First-principles data

crystal	system	functional	effective coordination of Ta atoms	mean bond length of tantalum atoms [Å]	effective coordination of O atoms	mean bond length of oxygen atoms [Å]
La/Ta co-substituted Hf0.5Zr0.5O2 (monoclinic, P21/c) with cation fractions of 6.25% and 6.25%, respectively	epitaxially strained to the (001) plane of the polar phase at +2% biaxial strain, in its own lowest-energy orientation, single Hf14Zr14La2Ta2O64 SQS	r²SCAN+rVV10	6.3	2.035	3.3	2.134